Calculated properties

PbBi6O12 in P1 was studied in DFT (r2SCAN), where its V/N equals 15.4 Å³ per atom.
ZnAl₂SiN₄ in I-42m, #121 was studied in DFT (r2SCAN), where its V/N equals 10.3 Å³ per atom.
Mn₂HTe in P2₁, #4 was studied in DFT (r2SCAN), where its net magnetic moment μ equals 0.00 Bohr magnetons per atom.
Within r²SCAN+rVV10, the Sr₃Ge₂P₂ (10-1) surface in P2₁/m, #11 is found to have a surface energy of 0.59 J m⁻².
Within r²SCAN+rVV10, the Ge₃W₄Te₈I₆ (10-13) surface in P312, #149 (remark: perhaps lowered by a distortion) is found to have a surface energy of 0.40 J m⁻².
Fe₃Ni₃B₂ in P2₁, #4 was studied in DFT (r2SCAN), where its net magnetic moment μ equals 1.04 Bohr magnetons per atom.
Mg₂Hg₂Te₃I₂ in I-4m2, #119 was studied in rev-vdW-DF2, where its crystal density equals 5.40 g/cm3 and its energy relative to competing phases equals 37 meV atom⁻¹.
BN in P6₃mc, #186 (temperature: 300, grain: 20) was studied in DFT (r2SCAN), where its c-axis lattice thermal conductivity at 300 K from the Boltzmann transport equation with r2SCAN equals 133.71 W/(m K). In experiments on BN (hexagonal (α-BN), P63/mmc), the thermal conductivity is 2.9 W/(m K) (along c).